Simulation summary

Task: estimate the PET-OMat-S (machine-learned potential) result for ZrTi5N6 [C2/m] (-1% biaxial strain in the (001) plane).
Answer: energy relative to the unstrained cell 3.451 meV/atom and mean in-plane stress, positive in tension -5.584 GPa

Task: estimate the LDA result for In2Ga2Sb3P [R3m] (+3% uniaxial strain along [11-20]) (remark: doubtful: it includes the strain energy of another functional's geometry).
Answer: energy relative to the unstrained cell 10.52 meV/atom

Task: estimate the PBE result for Ba2TiSnO6 [Amm2] (-1% uniaxial strain along [001]).
Answer: energy relative to the unstrained cell 0.876 meV/atom and uniaxial stress, positive in tension -1.769 GPa

Q: What does MEAM (force field) give for B2 TiCo (uniaxial strain ε = -1.5% along [111])?
A: The energy relative to the unstrained cell is 2.765 meV/atom and the uniaxial stress, positive in tension is -4.785 GPa.

Task: estimate the PBE result for an isolated sheet of C (uniaxial strain of +2% in the sheet plane, transverse to the shortest primitive vector, no Poisson relaxation).
Answer: energy relative to the unstrained cell 11.08 meV/atom and uniaxial stress, positive in tension 6.704 N/m

Q: What does MACE-MPA-0 (machine-learned potential) give for monoclinic EuCaMn₄P₄ [P2/m] ((001)-plane biaxial strain: +1.6%, cell clamped out of plane)?
A: The energy relative to the unstrained cell is 4.450 meV/atom and the mean in-plane stress, positive in tension is 2.478 GPa.

Q: What does PET-OMat-S (machine-learned potential) give for full-Heusler TiCo₂Sn (uniaxial strain ε = +1% along [110])?
A: The energy relative to the unstrained cell is 1.023 meV/atom and the uniaxial stress, positive in tension is 2.348 GPa.

Q: What does PET-OMAD-S (machine-learned potential) give for monoclinic ZnSnF₆ [Pm] (under biaxial strain of -3% in the (100) plane)?
A: The energy relative to the unstrained cell is 9.315 meV/atom and the mean in-plane stress, positive in tension is -3.767 GPa.

Q: What does SevenNet-0 (machine-learned potential) give for monoclinic CoNi₃Ge₂Si₂ [Pm] (under biaxial strain of -1.2% in the (001) plane)?
A: The energy relative to the unstrained cell is 1.753 meV/atom and the mean in-plane stress, positive in tension is -1.849 GPa.

Q: What does PBE give for WTaGeSi3 [P4mm] (+6.75% shear strain between [100] and [001]) (remark: doubtful: it includes the strain energy of another functional's geometry)?
A: The energy relative to the unstrained cell is 41.34 meV/atom.

Q: What does MACE-MPA-0+D3(BJ) (machine-learned potential) give for orthorhombic Sc₂GaAlN₄ [Imm2] (uniaxial strain ε = +1.5% along [010])?
A: The energy relative to the unstrained cell is 1.906 meV/atom and the uniaxial stress, positive in tension is 3.909 GPa.

Task: estimate the SevenNet-l3i5 (machine-learned potential) result for monoclinic Zr₆AlSb [C2/m] (under biaxial strain of +2% in the (001) plane).
Answer: energy relative to the unstrained cell 4.057 meV/atom and mean in-plane stress, positive in tension 1.471 GPa

Q: What does PBEsol give for orthorhombic In₂Ga₂N₃As [Pmm2] (under biaxial strain of +0.5% in the (100) plane)?
A: The energy relative to the unstrained cell is 0.491 meV/atom and the mean in-plane stress, positive in tension is 1.031 GPa.

Task: estimate the PET-OMat-S (machine-learned potential) result for trigonal LaAgOS [P3m1] (shear strain of +6.75% between the [1-100] and [0001] directions).
Answer: energy relative to the unstrained cell 2.736 meV/atom and shear stress 0.601 GPa

Task: estimate the PBE+D4 result for trigonal ordered CdS₀.₅Se₀.₅ [P3m1] (under biaxial strain of +2.25% in the (0001) plane).
Answer: energy relative to the unstrained cell 6.870 meV/atom and mean in-plane stress, positive in tension 1.788 GPa

Task: estimate the GFN1-xTB (tight binding) result for InGa2AlP4 [P-4m2] (+3% uniaxial strain along [001]).
Answer: energy relative to the unstrained cell 4.185 meV/atom and uniaxial stress, positive in tension 2.009 GPa

Task: estimate the PET-OMat-S (machine-learned potential) result for trigonal Al₅InSb₆ [P31m] (under biaxial strain of +2% in the (0001) plane).
Answer: energy relative to the unstrained cell 7.655 meV/atom and mean in-plane stress, positive in tension 1.931 GPa

Task: estimate the PET-MAD-S 1.6 (machine-learned potential) result for zinc-blende SiGe [F-43m] (-0.75% biaxial strain in the (001) plane).
Answer: energy relative to the unstrained cell 0.918 meV/atom and mean in-plane stress, positive in tension -0.961 GPa

Q: What does PBEsol give for monoclinic PdNi₃Si₄ [Pm] (uniaxial strain ε = +2% along [001])?
A: The energy relative to the unstrained cell is 1.898 meV/atom and the uniaxial stress, positive in tension is 1.835 GPa.

Task: estimate the MACE-MPA-0 (machine-learned potential) result for tetragonal ordered Ge₀.₇₅Sn₀.₂₅ [P-4m2] ((100)-plane biaxial strain: +2%, cell clamped out of plane).
Answer: energy relative to the unstrained cell 7.871 meV/atom and mean in-plane stress, positive in tension 2.275 GPa

Q: What does PET-OMat-S (machine-learned potential) give for tetragonal BaFe₂As₂ [I4/mmm] ([001] axis strained by +1.6%, remaining dimensions unchanged)?
A: The energy relative to the unstrained cell is 1.017 meV/atom and the uniaxial stress, positive in tension is 0.935 GPa.

Q: What does PET-OMat-S+D3(BJ) (machine-learned potential) give for sanmartinite (ZnWO₄) (under biaxial strain of +1% in the (100) plane)?
A: The energy relative to the unstrained cell is 1.666 meV/atom and the mean in-plane stress, positive in tension is 2.357 GPa.

Q: What does PET-OMat-S (machine-learned potential) give for orthorhombic MnFeCo₂ [Imm2] (under biaxial strain of -2.4% in the (001) plane)?
A: The energy relative to the unstrained cell is 15.07 meV/atom and the mean in-plane stress, positive in tension is -9.162 GPa.

Q: What does PBEsol give for YNi2Al3 [P6/mmm] (-1.5% biaxial strain in the (11-20) plane)?
A: The energy relative to the unstrained cell is 5.708 meV/atom and the mean in-plane stress, positive in tension is -3.918 GPa.